LAK on r²SCAN geometries run on amorphous Ga-Zn oxide (Ga:Zn = 1:2), Zn atom (bonded to 4 O; 3.40 Å from the defect) at interstitial H (charge -1; as a hydroxyl; nearest metals Zn at 2.2 Å, Zn at 2.4 Å, Zn at 2.4 Å, Zn at 2.4 Å and Zn at 2.7 Å) (remark: such values missed their lab check; a learned potential made the glass; metals trap two of the electrons, and in HSE06 such forms are almost never as stable as charge +1; includes a lasting rearrangement of the glass) finished: quadrupole coupling C_Q of ⁶⁷Zn = -13.4 MHz
HSE06 on r²SCAN geometries run on amorphous In-Zn-O with In:Zn = 1:3, Zn atom (bonded to 4 O at 1.95 to 1.98 Å), pristine, quenched model 5 (remark: such values missed their lab check; a learned potential made the glass) finished: quadrupole coupling C_Q of ⁶⁷Zn = -11.0 MHz
HSE06 on r²SCAN geometries run on amorphous In-Zn-O with In:Zn = 1:5, Zn atom (bonded to 3 O and 1 H; to 3 O without the defect; 1.70 Å from the defect) at an O vacancy with one H 2.2 Å away (charge -1; as H on metal; the missing O was bonded to 4 Zn; the metals nearest to the vacant site are Zn at 1.6 Å, Zn at 1.6 Å, Zn at 1.9 Å, Zn at 2.3 Å and Zn at 3.4 Å) (remark: such values missed their lab check; a learned potential made the glass; it may ionize in a larger cell; metals trap two of the electrons, and in HSE06 such forms are almost never as stable as charge +1) finished: quadrupole coupling C_Q of ⁶⁷Zn = 34.0 MHz
LAK on r²SCAN geometries run on amorphous In-Ga-Zn oxide (In:Ga:Zn = 2:1:3), Zn atom (bonded to 4 O; 3.29 Å from the defect) at interstitial H (charge -1; as a hydroxyl; nearest metals Zn at 2.4 Å, Ga at 2.5 Å, Ga at 2.5 Å, Ga at 2.6 Å and Zn at 3.3 Å) (remark: such values missed their lab check; a learned potential made the glass; metals trap two of the electrons, and in HSE06 such forms are almost never as stable as charge +1; includes a lasting rearrangement of the glass) finished: quadrupole coupling C_Q of ⁶⁷Zn = 21.9 MHz
LAK on r²SCAN geometries run on amorphous In-Zn-O with In:Zn = 1:2, Zn atom (bonded to 4 O; 3.77 Å from the defect) at interstitial H (charge +1; as a hydroxyl; nearest metals Zn at 2.3 Å, Zn at 2.4 Å, In at 2.5 Å, Zn at 2.5 Å and Zn at 2.6 Å) (remark: such values missed their lab check; a learned potential made the glass) finished: quadrupole coupling C_Q of ⁶⁷Zn = 32.4 MHz
HSE06 on r²SCAN geometries run on amorphous Ga-Zn-O with Ga:Zn = 1:5, Zn atom (bonded to 3 O; 3.62 Å from the defect) at an O vacancy (charge +2; the missing O was bonded to 4 Zn; nearest metals Zn at 1.6 Å, Zn at 1.9 Å, Zn at 2.2 Å, Zn at 2.5 Å and Zn at 3.1 Å) (remark: such values missed their lab check; a learned potential made the glass; includes a lasting rearrangement of the glass) finished: quadrupole coupling C_Q of ⁶⁷Zn = 54.8 MHz
DFT (r2SCAN) run on amorphous In-Zn-O with In:Zn = 1:1, Zn atom (bonded to 4 O; 3.29 Å from the defect) at an O vacancy with one H 4.1 Å away (charge -1; as H on metal; the missing O was bonded to 2 In and 2 Zn; the metals nearest to the vacant site are Zn at 1.6 Å, In at 1.8 Å, In at 2.5 Å, In at 3.1 Å and Zn at 3.3 Å) (remark: such values missed their lab check; a learned potential made the glass; metals trap two of the electrons, and in HSE06 such forms are almost never as stable as charge +1) finished: quadrupole coupling C_Q of ⁶⁷Zn = 27.4 MHz, field-gradient asymmetry η = 0.42
HSE06 on r²SCAN geometries run on amorphous Ga-Zn-O with Ga:Zn = 1:1, Zn atom (bonded to 4 O; 2.90 Å from the defect) at interstitial H (charge +1; as a hydroxyl; nearest metals Ga at 2.4 Å, Ga at 2.4 Å, Zn at 2.5 Å, Zn at 2.6 Å and Zn at 2.9 Å) (remark: such values missed their lab check; a learned potential made the glass) finished: quadrupole coupling C_Q of ⁶⁷Zn = 26.9 MHz
LAK on r²SCAN geometries run on amorphous In-Ga-Zn-O (In:Ga:Zn = 1:3:6), Zn atom (bonded to 4 O; 3.47 Å from the defect) (the lower in coupling of 2 such) at an O vacancy holding one H (charge -1; as H on metal; the missing O was bonded to 1 Ga and 3 Zn; nearest metals Zn at 1.5 Å, Ga at 1.7 Å, Zn at 2.0 Å, Zn at 2.3 Å and Ga at 3.5 Å) (remark: such values missed their lab check; a learned potential made the glass; metals trap two of the electrons, and in HSE06 such forms are almost never as stable as charge +1) finished: quadrupole coupling C_Q of ⁶⁷Zn = 16.3 MHz
LAK on r²SCAN geometries run on amorphous Ga-Zn-O with Ga:Zn = 2:1, Zn atom (bonded to 3 O and 1 H; to 4 O without the defect; 2.06 Å from the defect) at an O vacancy holding one H (charge +1; as H on metal; the missing O was bonded to 2 Ga and 1 Zn; nearest metals Ga at 1.8 Å, Zn at 2.1 Å, Ga at 2.7 Å, Ga at 3.6 Å and Ga at 3.6 Å) (remark: such values missed their lab check; a learned potential made the glass) finished: quadrupole coupling C_Q of ⁶⁷Zn = 40.4 MHz
HSE06 on r²SCAN geometries run on amorphous In-Ga-Zn-O (In:Ga:Zn = 2:1:2), Zn atom (bonded to 4 O; 2.91 Å from the defect) at an O vacancy with one H 2.2 Å away (charge -1; as H on metal; the missing O was bonded to 2 In and 1 Zn; the metals nearest to the vacant site are Zn at 1.7 Å, In at 2.0 Å, In at 2.4 Å, Zn at 2.9 Å and Ga at 3.5 Å) (remark: such values missed their lab check; a learned potential made the glass; metals trap two of the electrons, and in HSE06 such forms are almost never as stable as charge +1; the sign means little, as η is near 1) finished: quadrupole coupling C_Q of ⁶⁷Zn = -14.6 MHz
DFT (r2SCAN) run on amorphous In-Zn-O with In:Zn = 2:1, Zn atom (bonded to 4 O; 3.61 Å from the defect) (the higher in coupling of 2 such) at an O vacancy (charge 0; the missing O was bonded to 1 In and 3 Zn; nearest metals Zn at 1.9 Å, In at 2.2 Å, Zn at 2.3 Å, Zn at 2.3 Å and In at 3.3 Å) (remark: such values missed their lab check; a learned potential made the glass; includes a lasting rearrangement of the glass) finished: quadrupole coupling C_Q of ⁶⁷Zn = 17.0 MHz, field-gradient asymmetry η = 0.80
DFT (r2SCAN) run on amorphous In-Ga-Zn-O (In:Ga:Zn = 1:4:1), Zn atom (bonded to 4 O; 3.13 Å from the defect) at an O vacancy holding one H (charge +1; as H on metal; the missing O was bonded to 1 In, 1 Ga and 1 Zn; nearest metals Ga at 2.1 Å, Zn at 2.1 Å, In at 2.7 Å, Ga at 2.7 Å and Zn at 3.1 Å) (remark: such values missed their lab check; a learned potential made the glass) finished: quadrupole coupling C_Q of ⁶⁷Zn = -18.1 MHz, field-gradient asymmetry η = 0.50
HSE06 on r²SCAN geometries run on amorphous Ga-Zn-O with Ga:Zn = 5:1, Zn atom (bonded to 4 O; 3.64 Å from the defect) at interstitial H (charge -1; as a hydroxyl; nearest metals Ga at 2.3 Å, Ga at 2.3 Å, Zn at 3.0 Å, Ga at 3.0 Å and Ga at 3.1 Å) (remark: such values missed their lab check; a learned potential made the glass; the structure isn't a minimum in HSE06; metals trap two of the electrons) finished: quadrupole coupling C_Q of ⁶⁷Zn = 23.3 MHz
DFT (r2SCAN) run on am-InGaZnO4, Zn atom (bonded to 4 O; 3.32 Å from the defect) at an O vacancy with one H 4.0 Å away (charge -1; as H on metal; the missing O was bonded to 1 In, 1 Ga and 1 Zn; the metals nearest to the vacant site are Ga at 1.4 Å, In at 1.7 Å, Zn at 2.2 Å, Zn at 3.3 Å and In at 3.5 Å) (remark: such values missed their lab check; a learned potential made the glass; metals trap two of the electrons, and in HSE06 such forms are almost never as stable as charge +1; the sign means little, as η is near 1) finished: quadrupole coupling C_Q of ⁶⁷Zn = -15.7 MHz, field-gradient asymmetry η = 0.94